Simulation summary

a mean-field microkinetic model on rev-vdW-DF2 (worse than guessing on published processes) run on Ir thermal ALD on Ir(211) with CpIr(cod) as precursor and N2H4 as co-reactant, doses: 10 Pa for 2 s then 100 Pa for 10 s, with 5 s purges, cod: 1,5-cyclooctadiene (remark: this model missed its lab check; every site acts as a step edge in the model; the precursor already loosens a ligand as it lands; the model has no sink for the precursor's carbon, so any that stays limits growth; no growth of Ir, with solid C favoured; that may be false, as this functional puts deposition too far uphill; not yet steady) finished: net areal density of Ir atoms added per cycle at 200 °C = 0.00 atoms/nm²
RPBE at r²SCAN's lattice run on wurtzite GaN (P63mc), B on Ga's site next to Fe on Ga's site, charge 0, C1 symmetry finished: interatomic distance d_B–N from the defect B, averaged over 4 adjacent N atoms = 1.651 Å
HSE06 hybrid DFT run on theta-alumina, Hf_Al-H_i pair, charge -1, spin 1/2, on the Al site with 6 O at a mean 1.93 Å, about Cs symmetry, nucleus: O with 2 Al at 1.75 Å and 1 Hf at 2.16 Å, 2.16 Å from the atom with the most spin finished: ¹⁷O HFC principal value Aii (lowest in magnitude) = -21.1 MHz, ¹⁷O principal hyperfine coupling constant (middle by magnitude) = -21.2 MHz, ¹⁷O HFC principal value Aii (greatest in magnitude) = -28.6 MHz, core-polarization contribution to the ¹⁷O isotropic hyperfine coupling constant = 1.19 MHz
HSE06 hybrid DFT run on Si vacancy near the interface of nitrided SiO2 on Si(110), d = 2.7 Å into Si from interface 1, 4 bonded Si neighbours (remark: one site in one model; one charge is only metastable; the defect moves or rebonds away from this site; includes a wider rearrangement of the stack; its rebonding leaves an atom further out short of a bond; this method missed its lab check) finished: ε(0/-1) − E_VBM, Si = 1.31 eV, CTL (0/-1) depth below the Si CBM = -0.18 eV, Fermi level above the amorphous SiO2 VBM at which charge states 0 and -1 have equal formation energy = 4.78 eV, EC − Et (0/-1, a-SiO2) = 2.69 eV
r2SCAN meta-GGA run on Zr (zirconium) (#194), Na diffusing by the vacancy mechanism, Zr-site substitutional–vacancy pair, vacancy also on the Zr site (remark: this method missed its lab check on differences between solutes) finished: activation energy of diffusion with equilibrium vacancies = 2.85 eV, Ea for diffusion at constant cv = 0.56 eV
r2SCAN meta-GGA run on molybdenum (100) (clean starting surface, added nitrogen coverage 2.5 nm⁻²), recoil ejection of N from the surface, outermost surface N, 5-fold coordinated to Mo, kicked straight out along the normal, lateral cell area 0.79 nm², 0 K finished: average N-Mo bond length to the surface before the kick = 2.18 Å, Bader charge on the kicked N atom before the kick = -1.32 e, mean Bader charge ⟨q_Mo⟩ of its bonding partners before the recoil = 0.31 e
PBEsol ΔSCF on r²SCAN+rVV10 geometries run on (0001) face of beta-Si3N4 with surface densities of 6.0 nm⁻² F and 6.0 nm⁻² NH, C atom (in C4H10Al; bonded to 2 H, C and Al; one of 2 alike) of reacted AlEt3 (split into C4H10AlF (with F from the slab, on F) and C2H5 (on Si)), adsorbate coverage of 0.67 per nm² (remark: its lab check passed, but had no case like this; other products may be lower) finished: EB(C 1s) (adsorbate-free surface E_vac = 0, calibrated to one experimental line) = 288.68 eV
r²SCAN on HSE06 geometries run on AlN (aluminum nitride), Li_Al-H_i pair, charge 0, spin 1/2, about Cs symmetry, nucleus: N with 4 Al at 1.88 to 1.90 Å, 2.9 Å from the atom with the most spin, mean of 2 alike (remark: in a test radical the isotropic part was over 25% off the all-electron value) finished: a_iso(¹⁴N) = 3.69 MHz, axial part b of the ¹⁴N hyperfine interaction (A∥ = a_iso + 2b) = 2.86 MHz
r²SCAN ΔSCF on r²SCAN+rVV10 geometries run on adsorbate-free 4H-SiC(11-20) surface, O atom (bonded to 3 Si of the surface) of adsorbed atomic O, adsorbate coverage of 0.93 per nm² (remark: not checked against measurements; a bond of the surface opens) finished: XPS chemical shift of O 1s vs. O bonded to 2 H in H2O(g) = -2.11 eV, initial-state contribution to the O 1s core-level shift relative to O bonded to 2 H in gas-phase H2O = 2.03 eV, O 1s core-level shift minus its initial-state part, relative to O bonded to 2 H in gas-phase H2O = -4.14 eV
PBEsol on r²SCAN geometries run on V2N (divanadium nitride) (#162), Sn diffusing by the vacancy mechanism, V-site substitutional–vacancy pair, vacancy also on the V site (remark: the same calculation in r2SCAN missed its lab check) finished: Ea for diffusion at constant cv = 2.29 eV
RPBE//rev-vdW-DF2 run on surface reaction SiH2Cl2(ads) → SiHCl2(ads) + H(ads) on Ni/Si-terminated NiSi(111) initially covered with CH2CHCH2 at 1.7 per nm², in-plane cell area 1.16 nm² (remark: the saddle is mainly another motion than the bond's breaking) finished: Ea of the reverse step, with the products adsorbed apart as the reference = 1.49 eV, transition-state level on the energy profile, with the gas-phase reactant as zero = 0.54 eV, difference in gas-referenced transition-state energy between the covered and clean surfaces (covered − clean) = 0.06 eV
r2SCAN meta-GGA run on Mn substituting for Al at the IrAl(110)/Ta-terminated WC-type TaN(0001) coincidence interface, solute coverage 1 atom per 1.14 nm², 9:16 coincidence cell, 5.9° rotation, TaN strained -0.4% and -4.2% (remark: this method missed its lab check; an idealized interface, with no sites tried inside the TaN; the host has moments that may be an artifact; the conductor would break within itself first) finished: Rice-Wang ΔW_sep per solute, solute retained on the cleaved TaN surface (< 0 embrittling) = 2.81 eV, solute-induced change in the work of separation per unit area, with the solute left on the TaN fracture surface = 0.39 J/m2
RPBE on r²SCAN geometries run on Os (osmium) (#194), Pt dissolved (remark: the same calculation in r2SCAN missed its lab check on differences between solutes) finished: activation energy for vacancy-mediated diffusion at equilibrium, referenced to the most stable site = 5.69 eV
GGA-PBEsol run on a 6-atom Pt cluster on θ-TaN(0001), with a full layer of NH in the places of the next N, lowest heaped or upright form (remark: an idealized termination) finished: smallest Pt-Pt separation within the cluster = 2.51 Å, min. distance to a surface hydrogen atom = 2.16 Å, sum of the Bader charges of the cluster atoms = 0.09 e, net Hirshfeld spin moment of the cluster = 1.8 Bohr magnetons, E_adh (vs. isolated cluster at its as-adsorbed geometry, positive if bound) = 5.10 eV
r²SCAN+rVV10 run on bare Cu(111), surface Cu atom (bonded to 9 Cu, and to Al of the adsorbate; level with the adsorbate-free surface's top heavy atom; one of 2 alike) beside intact adsorbed AlMe2(OiPr), coverage 0.67 per nm² finished: min. Cu-Cu bond distance = 2.48 Å, longest Cu-Cu bond distance = 2.57 Å, Cu(surface)-Al(adsorbate) bond distance = 2.68 Å
HSE06 ΔSCF on r²SCAN+rVV10 geometries run on hydroxylated m-ZrO2(-111) slab with 4.5 bridge-bonded OH per nm² of surface, Cl atom (bonded to Si; accepting an H bond from O) of intact adsorbed Si(nPr)Cl3, adsorbate coverage of 0.75 per nm² (remark: not checked against measurements; partly dissociated, with a bond stretched by over 18%; at best metastable, as a reacted form is lower; a bond of the surface opens) finished: Cl 2p3/2 core-level shift relative to Cl bonded to Si in gas-phase Si(nPr)Cl3 = -3.12 eV
HSE06 on r²SCAN geometries run on amorphous indium gallium zinc oxide with an atomic ratio of In:Ga:Zn = 1:2:1, O atom (neighbours Ga at 1.83 Å (which has 4 O), Zn at 1.97 Å (5 O), In at 2.05 Å (5 O); 3.6 Å from the defect) at an O vacancy (charge 0; the missing O was bonded to 2 Ga and 2 Zn; nearest metals Ga at 1.3 Å, Zn at 1.8 Å, Zn at 2.0 Å, Ga at 2.4 Å and Ga at 3.2 Å) (remark: such values missed their lab check; a learned potential made the glass; includes a lasting rearrangement of the glass) finished: NQCC C_Q for ¹⁷O = 4.38 MHz, asymmetry parameter η of the electric field gradient tensor = 0.39
a mean-field microkinetic model on r²SCAN+rVV10//rev-vdW-DF2 (worse than guessing on published processes) run on deposition of cobalt on Co(0001) by thermal ALD cycles of CoCl2/AlH3(N(CH3)3), doses: 10 Pa for 2 s then 100 Pa for 10 s, with 5 s purges (remark: this model missed its lab check; growth may be false or begin too cold, as the functionals may put it too far downhill; some by-products' volatility is assumed; saturation is unsure, as dense layers rebuild the surface; unlimited, CVD-like growth from an endless supply of gas, off the film's composition, with solid C favoured; the co-reactant alone keeps depositing its own metal) finished: net areal density of Co atoms added per cycle at 400 °C = 45 atoms/nm²
RPBE run on single Hf atom adsorbed at the B step edge (triangular microfacet) of Pd(111) (remark: the same calculation in r2SCAN+rVV10 missed its lab check on barriers; the adatom is metastable, as it's lower once it enters or rearranges the surface; the slab's magnetism may be an artefact) finished: hopping activation energy on the upper side of the step, on the terrace = 0.056 eV, Ea for hopping along the step foot = 0.300 eV, energy barrier for an adatom at the upper step edge to hop down to the lower terrace = 1.253 eV, ES barrier for descent by hopping, E_saddle(step) − E_saddle(terrace) = 1.197 eV, downhill exchange barrier at the step, from the upper edge = 0.053 eV, Ehrlich–Schwoebel barrier for exchange (step-descent saddle energy minus terrace saddle energy) = -0.003 eV
HSE06 on r²SCAN geometries run on amorphous oxide of In and Zn in the atomic ratio 1:2, Zn atom (bonded to 4 O; 2.36 Å from the defect) at two interstitial H from a split H2 (charge 0; as one H on metal and a hydroxyl; the metals nearest to either H are Zn at 1.6 Å, Zn at 2.4 Å, Zn at 2.4 Å, Zn at 2.5 Å and In at 2.6 Å) (remark: such values missed their lab check; a learned potential made the glass) finished: ⁶⁷Zn NMR quadrupolar coupling parameter C_Q = 18.3 MHz
ωB97M-V/SMD//B3LYP-D4 run on the aqueous cleavage of the In-N bond of InF2(H2O)-NHIn(OH)2(H2O) (a cluster model of InN) by HF, 3 further explicit waters, etchant at 1 mol/L, a path on which the metal first binds the new group (remark: this method missed its lab check; includes the metal's uptake of water; the metal may hold too few waters; forms with a further bridge, which can be much lower, were left out) finished: Eel(reactant complex) − Eel(separated reactants) = -154.1 kJ mol⁻¹, electronic energy change from the separated reactants to the first transition state (forming the In-F bond) = -127.8 kJ mol⁻¹, electronic energy of the pre-cleavage intermediate bearing a new non-water ligand on the metal, referenced to the free reactants = -159.4 kJ mol⁻¹, E_elec of transition state TS2 (In–N cleavage with 2-fold H transfer) relative to the sum of the isolated reactant energies = -82.9 kJ mol⁻¹, electronic energy of the post-reactive complex measured from the reactants at infinite separation = -159.2 kJ mol⁻¹
PBEsol ΔSCF on r²SCAN+rVV10 geometries run on hydroxylated wurtzite ZnO(0001) (5.6 bridging OH/nm²), surface O atom (bonded to H and 2 Zn; accepting an H bond from O; 0.2 Å above the adsorbate-free surface's top heavy atom) beside the adsorbed product of the step O-InEt2* + H2O → O-InEt(OH)* + C2H6 (earlier: InEt3 binds at O-H and loses Et as C2H6), adsorbate coverage of 0.92 per nm² (remark: its lab check passed, but had no case like this; the slab has an unscreened polarization field; the slab's own field lowers the top's lines by roughly 0.2 eV against the substrate's; the product may have lower forms) finished: EB(O 1s) (adsorbate-free surface E_vac = 0, calibrated to one experimental line) = 534.58 eV, O 1s BE shift from the substrate signal = 1.06 eV
r²SCAN+rVV10 run on Zr(NEtMe)4 adsorbed on W(110), with half a layer of O in threefold hollows (2×1), coverage 0.59 × 10¹⁴ cm⁻², molecular state (remark: at best metastable, as a reacted form is lower in r2SCAN+rVV10) finished: net Bader charge of the adsorbate = 0.33 e, adsorption-induced work function change = -1.38 eV
optB88-vdW//rev-vdW-DF2 run on decomposition of SiH3N(CH3)2* to SiH2N(CH3)2* + H* over silicon-terminated NbSi2(10-12) with preadsorbed iodine (5.2 atoms/nm²), in-plane cell area 1.53 nm² (remark: the same calculation in rev-vdW-DF2 missed its lab check on clean surfaces' barriers; the surface itself rearranges; the layer rearranges into a higher form than its reference, and a lower one may exist; any barrier to entering the layer is left out; no saddle, as the path falls straight to the products) finished: apparent barrier along the proposed path, referenced to the gas-phase reactant = -0.51 eV